Computed values

* TlPbSbCl6 in P-31c: r²SCAN+rVV10 CBM effective mass 0.73 m0
* Cs2Mg2SbAs in P4mm: r²SCAN+rVV10 CBM effective mass 0.39 m0
* Np2H2BrCl3 in Pm: r²SCAN+rVV10 CBM effective mass 11.00 m0
* Ba5Si2N6 in C2/c: r²SCAN CBM effective mass 0.62 m0
* PF5 in I4/m: r²SCAN+rVV10 CBM effective mass 0.90 m0
* Cs3SrCd2F9 in P-3m1: r²SCAN CBM effective mass 0.52 m0
* Na4NdSm3Se8 in R-3m: r²SCAN+rVV10 CBM effective mass 0.52 m0
* TlCu(SO4)2 in P-3: r²SCAN CBM effective mass 7.30 m0
* Pr2Be2SiO7 in P-421m: r²SCAN CBM effective mass 0.91 m0
* Sr2SnGeTe4 in P2/m: r²SCAN+rVV10 CBM effective mass 0.29 m0
* hexagonal PuH3 in P63/mmc: r²SCAN CBM effective mass 0.42 m0
* AcMgGeI in R-3m: r²SCAN+rVV10 CBM effective mass 0.58 m0